Simulation summary

OH/H-terminated AlN(101̄0) (one OH per surface Al, one H per surface N), etch step *Al + *OH + HF(g) + NH3(g) → *Al-F + H2O(g) + NH3(g) (HF turning OH into H2O, with NH3 as the proton's relay), cell area 0.93 nm² / r2SCAN+rVV10 (remark: the saddle covers only a later part of the step; the surface is metastable, as it has a lower form; charges from the smooth valence density) / Bader charge of the reacting Al atom at the transition state 2.44 e / Bader charge of the reacting O atom at the transition state -1.49 e / Bader charge of the reacting F atom at the transition state -0.83 e / Bader charge of the reacting N atom at the transition state -1.34 e
α-cristobalite SiO₂(101) with single silanols (one OH per surface Si) at 4.9 per nm², reaction O-AlMe2* + O3 → O-AlMe(OOOMe)* (oxidant's insertion; following O-H* + AlMe3 → O-AlMe2* + CH4; the grafted Al is bonded to one O and one OH of the surface), 1.63 nm² supercell / r2SCAN+rVV10 / Bader charge of the reacting Al atom at the transition state 2.46 e / Bader charge of the reacting C atom at the transition state -0.35 e
RuAl(110) at a terrace F density of 4.0 per nm², etch step *RuF + *F → RuF2(g) (the Ru is an adatom, and takes F from the terrace), 1.00 nm² supercell / r2SCAN+rVV10 (remark: r2SCAN+rVV10's magnetism here may be an artefact) / Bader charge of the reacting Al atom at the transition state 2.02 e / Bader charge of the reacting F atom at the transition state -0.70 e